compound, space group, functional, density of states N(E) averaged over approximately E_F ± 0.4 eV [states/eV per atom]
ordered Hf0.5Ti0.5Sn2, "I422, #97", optB88-vdW, 0.598
HfVSn, I4/mmm, LDA, 0.723